formula  space group  system  functional  remark  result
barium strontium yttrium oxide (BaSr3Y2O6)  #5  -  DFT-HSE06  -  computed energy gap 0.00 eV
Ni2ZrSnO6  R3  spins alternating (0001) planes  SCAN  doubtful: it includes the strain energy of another functional's geometry  energy with respect to the ferromagnetically initialized state -27.71 meV per Ni atom